* low-density amorphous InGaZnO₄ (4.75 g/cm³), In atom (bonded to 5 O at 2.07 to 2.17 Å), defect-free, quenched sample 8: HSE06 on r²SCAN geometries (remark: such values missed their lab check, which had only other elements; a learned potential made the glass) C_Q(¹¹⁵In) -117 MHz